Simulation summary

Within RPBE on r2SCAN geometries, B on Ru's site in amorphous Ru46W28N26 (mean over sites) (remark: not checked against measurements; a learned potential made the glass; some hops differ from the host atom's; only 1 site gave a value; sites were chosen for an easy hop of the host's atom) is found to have an impurity–vacancy binding energy with a neighboring V_Ru (positive values mean attraction) of -0.04 eV.

Ru-site Na in amorphous Ru80P20 (mean over sites) was studied in PBEsol on r2SCAN geometries (remark: not checked against measurements; a learned potential made the glass; only 2 sites gave a value; sites were chosen for an easy hop of the host's atom), where its impurity–vacancy binding energy with a neighboring V_Ru (positive values mean attraction) equals 0.43 eV.